Calculated properties

- CuCs2As (space group Cmcm): r²SCAN net magnetization 0.00 Bohr magnetons per atom
- ordered K1.5Na0.5LiBO3 (space group C2): PBE net magnetization 0.00 Bohr magnetons per atom
- ZnPt3Ti3Sb2 (space group Cc): r²SCAN computed minimum vertical gap between the valence and conduction bands 0.90 eV
- SnCrCa2O6 (space group P2_1/c): PBE volume per atom 11.8 Å3/atom
- OsK3O5 (space group P3_121): r²SCAN theoretical density 4.00 g cm⁻³, signed distance to the hull of all other phases (positive above) 20 meV/atom, E_coh 4.34 eV/atom
- ZrIn2Br6 (space group I4/m): r²SCAN+rVV10 net magnetization 0.00 Bohr magnetons per atom
- MoLaBaO4 (space group I4mm): r²SCAN theoretical density 6.81 g cm⁻³, signed distance to the hull of all other phases (positive above) 125 meV/atom, E_coh 6.09 eV/atom
- NbIBr3 (space group Cm): r²SCAN+rVV10 net magnetization 0.00 Bohr magnetons per atom